Computed values

Within DFT-r2SCAN, a defect pair of a native O interstitial and a native O interstitial in ordered Hf0.5Zr0.5O2 (#7) (polar orthorhombic phase, Hf and Zr in alternate (001) planes, charge 0, at a 3-fold site of O, C1 symmetry, local vibrational mode: the 2nd highest of 2, mainly a stretch of O-O) (remark: the structure may be metastable in r2SCAN) is found to have a fraction of the mode's kinetic energy on one O atom 1.46 Å from the defect O atom of 0.55 and an E_kin(atom)/E_kin(mode) for the other of the two O atoms in the defect of 0.42.
A defect pair of an Al atom occupying an Y lattice site and a N atom occupying an O lattice site in cubic Y2O3 (#206) (charge 0, C1 symmetry, local vibrational mode: the highest of 2) was studied in DFT-r2SCAN (remark: may lie within the host's longitudinal optical band), where its mode kinetic energy fraction on O at 3.04 Å from the defect's N equals 0.16, its mode kinetic energy fraction on O at 1.84 Å from the defect's Al equals 0.13, its fractional contribution of the defect's aluminum atom to the kinetic energy of the mode equals 0.12, its mode kinetic energy fraction on O at 2.81 Å from the defect's N equals 0.10 and its fractional contribution of the defect's nitrogen atom to the kinetic energy of the mode equals 0.04.